First-principles data

When antipolar orthorhombic (Pbca) ZrO2 with Yb on 12.5% of the cation sites and compensating vacancies on 3.12% of the O sites (stress-free, one quasi-random Zr28Yb4O62 cell) is calculated with r2SCAN+rVV10, the effective coordination number of ytterbium is 6.6, the mean bond length at Yb sites is 2.249 Å, the effective coordination number of zirconium is 6.6, the mean bond length at Zr sites is 2.142 Å, the effective coordination number of oxygen is 3.4 and the mean bond length at O sites is 2.150 Å.